Simulation summary

Co₅Ir(010) slab in Cm, #8, 3.8-Å-thick slab by DFT-HSE06 => electronic density of states near the Fermi level (within about 0.2 eV) 0.189 states/eV per atom, degree of spin polarisation around E_F 0.46 %, maximum spin magnetic moment on a single atom 2.294 Bohr magnetons
Ta6Mo5Co in Immm, (001) surface, 13.5 Å film by DFT-PBEsol => electronic density of states near the Fermi level (within about 0.2 eV) 0.841 states/eV per atom
GaIrSc(10-10) slab in P-62m, #189, 6.1-Å-thick slab by TASK => electronic density of states near the Fermi level (within about 0.2 eV) 0.543 states/eV per atom
Rh5Pt3 in P4/mmm, (110) surface, 7.7 Å film by DFT-PBEsol (remark: doubtful) => electronic density of states near the Fermi level (within about 0.2 eV) 1.613 states/eV per atom
RhTi₃Zn₂(110) slab in P4mm, #99, 8.8-Å-thick slab by r²SCAN+D3(BJ) => electronic density of states near the Fermi level (within about 0.2 eV) 0.899 states/eV per atom
NaCl-type plutonium monoantimonide(001) slab, 12.3-Å-thick slab by optPBE-vdW => electronic density of states near the Fermi level (within about 0.2 eV) 3.975 states/eV per atom, degree of spin polarisation around E_F 97.12 %, maximum spin magnetic moment on a single atom 5.123 Bohr magnetons
Heusler AlNi₂Ti(110) slab, 6.2-Å-thick slab by DFT-r2SCAN => electronic density of states near the Fermi level (within about 0.2 eV) 0.547 states/eV per atom
AgNi₄S₈(001) slab in F-43m, #216, 4.8-Å-thick slab by DFT-PBEsol => electronic density of states near the Fermi level (within about 0.2 eV) 0.593 states/eV per atom
IrRh2Al3 in P4/mmm, (110) surface, 8.4 Å film by HSE12 => electronic density of states near the Fermi level (within about 0.2 eV) 0.264 states/eV per atom
NiRu₄(010) slab in Immm, #71, 5.5-Å-thick slab by optB86b-vdW => electronic density of states near the Fermi level (within about 0.2 eV) 1.679 states/eV per atom
CoNiCu3, (11-20) film, about 7 Å thick, with Ir for the outermost Co by DFT-PBEsol => electronic density of states near the Fermi level (within about 0.2 eV) 0.870 states/eV per atom, degree of spin polarisation around E_F -39.95 %, maximum spin magnetic moment on a single atom 1.730 Bohr magnetons
Au5Cu, (100) film, about 10 Å thick by DFT-r2SCAN (remark: doubtful) => electronic density of states near the Fermi level (within about 0.2 eV) 0.337 states/eV per atom
Au₂InZn₂ in I4/mmm, #139 by DFT-r2SCAN => electronic density of states near the Fermi level (within about 0.2 eV) 0.318 states/eV per atom
GeTa(001) slab in P2₁3, #198, 5.1-Å-thick slab by DFT-PBEsol => electronic density of states near the Fermi level (within about 0.2 eV) 0.632 states/eV per atom
Mg₂Pd₄Sc₃, (0001) film, thickness ≈ 9 Å, indices referred to the ordered cell, Hf substituted for the outermost Sc by SOGGA => electronic density of states near the Fermi level (within about 0.2 eV) 0.821 states/eV per atom
Ca₂CuNi(11-20) slab in R3m, #160, 8.1-Å-thick slab by WC => electronic density of states near the Fermi level (within about 0.2 eV) 0.674 states/eV per atom
WN in Pm-3m, (110) surface, 6.7 Å film by DFT-r2SCAN => electronic density of states near the Fermi level (within about 0.2 eV) 0.513 states/eV per atom
AsScTe(100) slab in P4/nmm, #129, 5.8-Å-thick slab by DFT-r2SCAN => electronic density of states near the Fermi level (within about 0.2 eV) 0.597 states/eV per atom
La6AlSb2, (10-10) film, about 7 Å thick (on the ordered crystal's own axes), with Lu for the outermost La by DFT-HSE06 (remark: doubtful) => electronic density of states near the Fermi level (within about 0.2 eV) 1.202 states/eV per atom
AgHfInPd(110) slab in F-43m, #216, 4.7-Å-thick slab by DFT-r2SCAN => electronic density of states near the Fermi level (within about 0.2 eV) 0.632 states/eV per atom
AsNi₅Te₂ in I4/mmm, #139, sheet, number of layers: 1 by HSE06+D3(BJ) => electronic density of states near the Fermi level (within about 0.2 eV) 0.376 states/eV per atom
La₅SnTe₄(100) slab in I4/m, #87, 10.2-Å-thick slab by HSE03 (remark: doubtful) => electronic density of states near the Fermi level (within about 0.2 eV) 0.427 states/eV per atom
Ge₃LaRu(100) slab in I4mm, #107, 4.4-Å-thick slab by SG4 => electronic density of states near the Fermi level (within about 0.2 eV) 0.569 states/eV per atom
Co3Si in Cmcm, (010) surface, 11.0 Å film by DFT (LDA) => electronic density of states near the Fermi level (within about 0.2 eV) 1.182 states/eV per atom, degree of spin polarisation around E_F -46.56 %, maximum spin magnetic moment on a single atom 1.615 Bohr magnetons
AsCoNi(110) slab in F-43m, #216, 3.8-Å-thick slab by WC => electronic density of states near the Fermi level (within about 0.2 eV) 1.135 states/eV per atom
Ru₂Y₃Zn(101) slab in P4/mmm, #123, 12.9-Å-thick slab by DFT-r2SCAN => electronic density of states near the Fermi level (within about 0.2 eV) 0.592 states/eV per atom
CaYAuGe in F-43m by DFT-HSE06 => electronic density of states near the Fermi level (within about 0.2 eV) 0.249 states/eV per atom, ⟨v_F⟩ 5.223 10⁵ m/s
Al₄FeLa(001) slab in Pmma, #51, 20.7-Å-thick slab by DFT-r2SCAN => electronic density of states near the Fermi level (within about 0.2 eV) 0.610 states/eV per atom
HfPdNi in I4mm, (100) surface, 8.2 Å film by DFT-r2SCAN => electronic density of states near the Fermi level (within about 0.2 eV) 0.533 states/eV per atom
Bi₂InY(110) slab in P4/mmm, #123, 5.9-Å-thick slab by DFT-r2SCAN => electronic density of states near the Fermi level (within about 0.2 eV) 0.495 states/eV per atom
Rh₄Ru(001) slab in I4/m, #87, 7.5-Å-thick slab by DFT-HSE06 => electronic density of states near the Fermi level (within about 0.2 eV) 1.157 states/eV per atom
Ca₂MgSr₂(110) slab in I4/mmm, #139, 14.7-Å-thick slab by rMGGAC => electronic density of states near the Fermi level (within about 0.2 eV) 0.745 states/eV per atom